Y4RuCu3 (space group P4/mmm)
functional: PET-OMat-S (machine-learned potential)
G_VRH: 35.17 GPa
modulus of elasticity (Hill average): 91.76 GPa
elastic stiffness coefficient c11: 130.5 GPa
elastic stiffness coefficient c12: 52.61 GPa
elastic stiffness coefficient c13: 55.69 GPa
elastic stiffness coefficient c33: 115.5 GPa

BaSr2CaSe3S (space group Pm)
functional: PET-OMat-S (machine-learned potential)
G_VRH: 26.55 GPa
modulus of elasticity (Hill average): 65.79 GPa
frequency of the highest optical mode at Γ in the computed cell: 213.3 1/cm
formation energy referenced to the P2/m phases of BaSr₂CaSe₄ and BaSr₂CaS₄: 10.86 meV/atom
Hill-averaged Poisson ratio: 0.239
speed of sound (longitudinal, polycrystalline): 4.305 km/s

Pb₂Sn₂MgTe₅ (space group R3m)
functional: DFT-PBEsol
G_VRH: 25.20 GPa
modulus of elasticity (Hill average): 64.06 GPa
Hill-averaged Poisson ratio: 0.271
speed of sound (longitudinal, polycrystalline): 3.379 km/s
transverse elastic wave velocity in the polycrystal: 1.893 km/s

Rb₄SeTe (space group P4/mmm)
functional: PET-MAD-S 1.6 (machine-learned potential)
G_VRH: 6.32 GPa
modulus of elasticity (Hill average): 16.40 GPa
elastic stiffness coefficient c11: 21.96 GPa
elastic stiffness coefficient c12: 10.05 GPa
elastic stiffness coefficient c13: 8.39 GPa
elastic stiffness coefficient c33: 24.11 GPa

ScInN₂ (space group C2/m)
functional: PET-OMat-S (machine-learned potential)
G_VRH: 103.8 GPa
modulus of elasticity (Hill average): 260.7 GPa
Hill-averaged Poisson ratio: 0.255
speed of sound (longitudinal, polycrystalline): 7.059 km/s
transverse elastic wave velocity in the polycrystal: 4.047 km/s
Θ_D (elastic): 579.9 K

Hf₃TiC₄ (space group Pmmm)
functional: PET-OMAD-S (machine-learned potential)
G_VRH: 162.3 GPa
modulus of elasticity (Hill average): 395.4 GPa
Hill-averaged Poisson ratio: 0.218
speed of sound (longitudinal, polycrystalline): 6.345 km/s
transverse elastic wave velocity in the polycrystal: 3.809 km/s
Θ_D (elastic): 552.3 K

Sc₃Mn₂Zn (space group P4/mmm)
functional: hybrid DFT (HSE06)
remark: doubtful
G_VRH: 43.08 GPa
modulus of elasticity (Hill average): 106.1 GPa
elastic stiffness coefficient c11: 91.78 GPa
elastic stiffness coefficient c12: 50.07 GPa
elastic stiffness coefficient c13: 54.08 GPa
elastic stiffness coefficient c33: 92.58 GPa

TaW5Rh2 (space group P-4m2)
functional: MACE-MPA-0 (machine-learned potential)
G_VRH: 105.5 GPa
modulus of elasticity (Hill average): 284.9 GPa
elastic stiffness coefficient c11: 543.0 GPa
elastic stiffness coefficient c12: 241.7 GPa
elastic stiffness coefficient c13: 211.1 GPa
elastic stiffness coefficient c33: 459.4 GPa